First-principles data

| Formula | Space group | Functional | Result |
|---|---|---|---|
| Sr2AlSbS5 | Cmc21, #36 | DFT (r2SCAN) | n(Al 3p) per atom summed over filled states 1.6; n(Sb 5s) per atom summed over filled states 1.9; band center ε_5s − E_VBM of occupied Sb states -7.89 eV; n(Sb 5p) per atom summed over filled states 2.3; n(S 3p) per atom summed over filled states 5.0; band center ε_3p − E_VBM of occupied S states -2.45 eV |
| stillwellite-type SrBPO5 | - | DFT (r2SCAN) | n(B 2p) per atom summed over filled states 1.1; band center ε_2p − E_VBM of occupied B states -6.49 eV; n(P 3p) per atom summed over filled states 1.1; band center ε_3p − E_VBM of occupied P states -5.50 eV; n(O 2p) per atom summed over filled states 5.0; band center ε_2p − E_VBM of occupied O states -3.30 eV |
| Co3RhGa4 | Pmmm, #47 | DFT (r2SCAN) | n(Ga 4p) per atom summed over filled states 2.3; normalized first moment of the occupied Ga 4p projected density of states about E_F -4.63 eV |
| Y2MnPt4Ga3 | P-4m2 | DFT (r2SCAN) | n(Y 4d) per atom summed over filled states 1.9; normalized first moment of the occupied Y 4d projected density of states about E_F -2.80 eV; n(Mn 3d) per atom summed over filled states 5.5; normalized first moment of the occupied Mn 3d projected density of states about E_F -3.20 eV; n(Pt 5d) per atom summed over filled states 9.0; normalized first moment of the occupied Pt 5d projected density of states about E_F -3.85 eV |
| CsHgInF6 | Imma | DFT (r2SCAN) | n(In 5p) per atom summed over filled states 0.5; band center ε_5p − E_VBM of occupied In states -3.71 eV; n(F 2p) per atom summed over filled states 5.6; band center ε_2p − E_VBM of occupied F states -2.56 eV |
| RbNaHgI4 | P21/m, #11 | r2SCAN+rVV10 | n(Rb 4p) per atom summed over filled states 6.0; band center ε_4p − E_VBM of occupied Rb states -10.22 eV; n(Hg 5d) per atom summed over filled states 10; band center ε_5d − E_VBM of occupied Hg states -6.11 eV; n(I 5p) per atom summed over filled states 5.6; band center ε_5p − E_VBM of occupied I states -1.25 eV |
| Pr2Mn3Cu9P7 | P-6 | DFT (r2SCAN) | n(Pr 5d) per atom summed over filled states 2.4; normalized first moment of the occupied Pr 5d projected density of states about E_F -3.95 eV; n(Mn 3d) per atom summed over filled states 5.6; normalized first moment of the occupied Mn 3d projected density of states about E_F -3.56 eV; n(Cu 3d) per atom summed over filled states 9.7; normalized first moment of the occupied Cu 3d projected density of states about E_F -3.87 eV |
| TiCu4ZnIn2 | P4/mmm, #123 | DFT (r2SCAN) | n(In 5s) per atom summed over filled states 1.3; normalized first moment of the occupied In 5s projected density of states about E_F -6.66 eV; n(In 5p) per atom summed over filled states 3.0; normalized first moment of the occupied In 5p projected density of states about E_F -3.49 eV |